tetragonal CaIn2Bi [P4/mmm], neutral calcium-on-bismuth antisite defect (CaBi), 32-atom cell; HSE12; density of states within about 0.4 eV of the Fermi level 0.365 states/eV per atom
CmPd3, (111) film, about 7 Å thick; PBEsol (remark: not the ground state); work function 4.09 eV
cubic Ag3PSe4 [P-43n], neutral phosphorus vacancy (VP), 32-atom cell; r2SCAN (remark: doubtful: the moment doesn't fit the electron count, so bands are partly filled on this k-mesh); net spin moment of the cell 2.447 μB; largest spin moment on one atom 0.336 μB
tetragonal WO3 [P4/ncc], Rh substituting for W, 25% Rh; HSE06 (remark: doubtful: the moment doesn't fit the electron count, so bands are partly filled on this k-mesh); calculated gap between filled and empty levels 0.000 eV; net spin moment of the cell 2.111 μB; largest spin moment on one atom 0.844 μB
trigonal Ti6Pb2O [P-3m1], (10-10) slab, 15.4 Å film; r2SCAN; mean distance to the nearest neighbour 2.288 Å; distance between the film's outermost nuclei 14.09 Å; shortest distance between two atoms 2.011 Å
tetragonal Mg5Ag4Cu [P4/mmm], neutral silver vacancy (VAg) (8-fold site), 40-atom cell, from the pure elements; r2SCAN; formation energy 0.81 eV
monoclinic ordered PdSe0.5S1.5 [P2_1]; r2SCAN; shortest distance between two atoms 2.098 Å
monoclinic Cu2Ag3PdSn2 [Pm]; r2SCAN; density 9.835 g/cm³; mean distance to the nearest neighbour 2.780 Å; mean distance from Cu to its 12 nearest neighbours 2.859 Å; mean distance from Pd to its 12 nearest neighbours 2.879 Å
tetragonal PrRuGe [P4/nmm]; r2SCAN; net magnetic moment 0.92 μB/atom
gamma-magnesium orthogermanate, silicon-for-oxygen substitution (SiO), 1 in 32; PBEsol; substitution energy 9.57 eV
FePd2O6 [P-31m]; rVV10 (remark: doubtful); volume 11.2 Å³/atom
monoclinic Hf3TiS3Se5 [Pm], atomically thin sheet, 2 layers; HISS; electron affinity 5.16 eV